Compound & Symmetry & System & Functional & Calculated widest gap near the Fermi level [eV] & Calculated gap between filled and empty levels [eV] & Net spin moment of the cell [μB] & Largest spin moment on one atom [μB] \\
\hline
Cd2ZnSSe2 & Cmc21 & Cu replacing Zn (Cu_Zn), 1 in 6 & HSE06 hybrid DFT & 1.086 & 0.564 & 1 & 0.457 \\